Simulation summary

1. ordered W0.75Mo0.25SeTe (Cm), -0.8% biaxial strain in the (100) plane: MACE-MPA-0+D3(BJ) (machine-learned potential) E_strain 1.723 meV/atom, average of the two in-plane principal stresses (tension taken as positive) -1.554 GPa
2. In2SSe2 (P-3m1), +2% biaxial strain in the (0001) plane: r2SCAN+D3(BJ) E_strain 7.679 meV/atom, average of the two in-plane principal stresses (tension taken as positive) 2.413 GPa
3. ordered Mg0.6Zn0.4O (R-3m), +1.5% uniaxial strain along [0001]: MACE-MPA-0+D3(BJ) (machine-learned potential) E_strain 1.832 meV/atom, uniaxial stress (+ tensile, − compressive) 4.122 GPa
4. cesium lead tin iodide (Cs2PbSnI6) (P4/m), -3% biaxial strain in the (001) plane: PBEsol E_strain 9.843 meV/atom, average of the two in-plane principal stresses (tension taken as positive) -1.211 GPa
5. indium arsenide (InAs), +1.8% shear strain between [001] and [110]: LDA E_strain 0.970 meV/atom, shearing stress (τ) 0.646 GPa
6. ordered Y3Sc0.5Ga0.5N4 (C2/m), -3% uniaxial strain along [010]: PBEsol E_strain 11.51 meV/atom, uniaxial stress (+ tensile, − compressive) -9.293 GPa
7. gallium aluminum nitride (Ga5AlN6) (Cm), -3.6% biaxial strain in the (001) plane, other dimensions held: GFN1-xTB (tight binding) E_strain 25.89 meV/atom, average of the two in-plane principal stresses (tension taken as positive) -9.715 GPa
8. CuLaOS (P4/nmm), +3% uniaxial strain along [110]: WC E_strain 5.399 meV/atom, uniaxial stress (+ tensile, − compressive) 3.491 GPa
9. chromium titanium sulfide (Cr2TiS4) (C2/m), +1% uniaxial strain along [001]: SevenNet-0 (machine-learned potential) E_strain 0.515 meV/atom, uniaxial stress (+ tensile, − compressive) 0.990 GPa
10. zinc-blende SiGe (F-43m), -1.2% biaxial strain in the (110) plane: GFN1-xTB (tight binding) E_strain 3.244 meV/atom, average of the two in-plane principal stresses (tension taken as positive) -1.834 GPa
11. intermetallic Cr3Ir (Pm-3n), +1.6% uniaxial strain along [110]: PET-OMAD-S (machine-learned potential) E_strain 2.090 meV/atom, uniaxial stress (+ tensile, − compressive) 3.444 GPa
12. vanadium selenide (VSe2), 2D sheet, +1% biaxial strain in its plane: SevenNet-0 (machine-learned potential) E_strain 1.099 meV/atom, mean in-plane 2D stress (positive = tensile) 0.542 N/m
13. CdSnO3 (C2/m), -0.8% biaxial strain in the (100) plane: MACE-MPA-0 (machine-learned potential) E_strain 0.760 meV/atom, average of the two in-plane principal stresses (tension taken as positive) -1.105 GPa
14. indium phosphide (InP), +2% biaxial strain in the (001) plane: PET-OMat-S+D3(BJ) (machine-learned potential) E_strain 4.896 meV/atom, average of the two in-plane principal stresses (tension taken as positive) 1.540 GPa
15. intermetallic PdAg2ZnAl4 (Amm2), +0.8% biaxial strain in the (010) plane: PBEsol (remark: doubtful) E_strain 0.951 meV/atom
16. ordered ZnIn0.5Al1.5O4 (Cm), -4.5% biaxial strain in the (100) plane: MACE-MPA-0 (machine-learned potential) E_strain 51.62 meV/atom, average of the two in-plane principal stresses (tension taken as positive) -18.61 GPa
17. ordered W0.5Mo0.5S0.5Te1.5 (Imm2), -3% biaxial strain in the (010) plane, other dimensions held: LDA E_strain 27.52 meV/atom, average of the two in-plane principal stresses (tension taken as positive) -6.941 GPa
18. macedonite (TiPbO3), +2% biaxial strain in the (001) plane, other dimensions held: PBEsol E_strain 9.670 meV/atom, average of the two in-plane principal stresses (tension taken as positive) 6.250 GPa
19. AuTe2I (Pmma), -2.4% uniaxial strain along [010], other dimensions held: r2SCAN E_strain 5.415 meV/atom, uniaxial stress (+ tensile, − compressive) -2.322 GPa
20. ordered In0.25Ga0.25Al0.5N (Cm), +2.4% uniaxial strain along [010], other dimensions held: SevenNet-l3i5 (machine-learned potential) E_strain 6.189 meV/atom, uniaxial stress (+ tensile, − compressive) 6.697 GPa
21. intermetallic NbV (Cmmm), -1.2% biaxial strain in the (010) plane: PBEsol (remark: doubtful: the smearing may have much effect on the result) E_strain 2.455 meV/atom
22. ordered Ba0.5Sr0.5TaO3 (P4/mmm), +1.6% uniaxial strain along [100], other dimensions held: PET-MAD-S 1.6 (machine-learned potential) E_strain 3.780 meV/atom, uniaxial stress (+ tensile, − compressive) 5.564 GPa
23. ordered In0.5Ga0.5P0.5As0.5 (P3m1), -0.5% biaxial strain in the (11-20) plane: PET-OMat-S+D3(BJ) (machine-learned potential) E_strain 0.509 meV/atom, average of the two in-plane principal stresses (tension taken as positive) -0.660 GPa
24. PbZnI4 (P3m1), +2.4% biaxial strain in the (0001) plane, other dimensions held: CHGNet 0.3.0+D3(BJ) (machine-learned potential) E_strain 5.662 meV/atom, average of the two in-plane principal stresses (tension taken as positive) 1.065 GPa